Q: What does r2SCAN+SOC give for Hf4RhCu (P4/mmm)?
A: The enthalpy of formation is -0.4 eV/atom.

Task: estimate the SevenNet-0 (machine-learned potential) result for Zr2Co2NiPd (C2/m).
Answer: enthalpy of formation -0.4 eV/atom

Task: estimate the DFT (PBEsol) result for LaO2 (C2/m).
Answer: enthalpy of formation -3.0 eV/atom

Task: estimate the DFT (PBEsol) result for Ni3Sn2Pb (R32).
Answer: enthalpy of formation -0.2 eV/atom

Task: estimate the DFT (PBEsol) result for Ca2AuCu3 (Cm).
Answer: enthalpy of formation -0.3 eV/atom

Task: estimate the DFT-LDA result for Mo3SSe3Te2 (P3m1).
Answer: enthalpy of formation -0.4 eV/atom

Task: estimate the r2SCAN+rVV10 result for Nb2Cr3Mo (R-3m).
Answer: enthalpy of formation 0.2 eV/atom

Q: What does r2SCAN meta-GGA give for ordered InP0.25Sb0.75 (R3m)?
A: The enthalpy of formation is -0.2 eV/atom.

Task: estimate the PET-OMAD-S (machine-learned potential) result for TiTaVRh (F-43m).
Answer: enthalpy of formation -0.3 eV/atom

Q: What does MS-PBEl give for Ti2RhPtGa2 (P-6m2)?
A: The enthalpy of formation is -0.9 eV/atom.

Task: estimate the DFT (PBEsol) result for ordered Sn0.25Ge0.75Se2 (C2).
Answer: enthalpy of formation -0.2 eV/atom

Q: What does DFT-LDA give for CaAuZn2 (R3m)?
A: The enthalpy of formation is -0.4 eV/atom.

Task: estimate the OFR2 result for Y5B (R-3m) (remark: doubtful: it includes the strain energy of another functional's geometry).
Answer: enthalpy of formation 0.0 eV/atom

Task: estimate the BLYP result for Ti8Hg (I4/mmm) (remark: doubtful: it includes the strain energy of another functional's geometry).
Answer: enthalpy of formation 0.0 eV/atom

Q: What does r2SCAN+rVV10 give for Pb4GeTe5 (Immm) (remark: doubtful: it includes the strain energy of another functional's geometry)?
A: The enthalpy of formation is -0.4 eV/atom.

Q: What does DFT-LDA give for HfSnO (P3m1)?
A: The enthalpy of formation is -1.7 eV/atom.

Task: estimate the MACE-MPA-0 (machine-learned potential) result for NaYRuH6 (F-43m).
Answer: enthalpy of formation -0.6 eV/atom

Task: estimate the BEEF-vdW result for Pb4GeCSn2 (R3m).
Answer: enthalpy of formation 0.6 eV/atom

Task: estimate the r2SCAN meta-GGA result for La2Sc2Si2N (I4/mmm).
Answer: enthalpy of formation -1.2 eV/atom

Task: estimate the DFT-LDA result for AgPdCuSn (I-4m2).
Answer: enthalpy of formation -0.2 eV/atom

Q: What does rVV10 give for TiTaPd2Si2 (Amm2)?
A: The enthalpy of formation is -0.3 eV/atom.

Q: What does SCAN give for CaZnOTe (P6_3mc) (remark: doubtful: it includes the strain energy of another functional's geometry)?
A: The enthalpy of formation is -1.8 eV/atom.

Task: estimate the PET-OMAD-S (machine-learned potential) result for ZrSc7Sb4 (I-42m).
Answer: enthalpy of formation -0.8 eV/atom

Q: What does rev-vdW-DF2 give for WVC2 (P31m)?
A: The enthalpy of formation is 0.0 eV/atom.

Q: What does r2SCAN meta-GGA give for KBa2BiO5 (Immm)?
A: The enthalpy of formation is -2.0 eV/atom.

Q: What does vdW-DF-cx give for HfSn2GeO8 (Cmm2) (remark: doubtful: it includes the strain energy of another functional's geometry)?
A: The enthalpy of formation is -2.3 eV/atom.

Task: estimate the HSE06 hybrid DFT result for MgSbS2Br (C2/m).
Answer: enthalpy of formation -1.0 eV/atom

Q: What does HSE06 hybrid DFT give for MgLa2TiO6 (C2/m)?
A: The enthalpy of formation is -3.5 eV/atom.

Q: What does MS0 give for ZrWTi2 (Fm-3m)?
A: The enthalpy of formation is 0.1 eV/atom.

Task: estimate the r2SCAN meta-GGA result for Ca3SrO4 (Cmmm) (remark: doubtful: two programs disagree under PBEsol).
Answer: enthalpy of formation -3.2 eV/atom

Q: What does r2SCAN meta-GGA give for ordered AlP0.125As0.75Sb0.125 (R3m)?
A: The enthalpy of formation is -0.6 eV/atom.

Q: What does DFT-LDA give for ordered PbSi0.5Ge1.5 (Imm2) (remark: doubtful: it includes the strain energy of another functional's geometry)?
A: The enthalpy of formation is 0.3 eV/atom.